Simulation summary

- ordered Zr0.75Ti0.25O2 [I-42m]: GGA-PBEsol m_h* (harmonic average over directions) 1.592 mₑ
- Ge2HfZrO6 [P4/mmm]: AM05 (remark: doubtful) m_h* (harmonic average over directions) 1.591 mₑ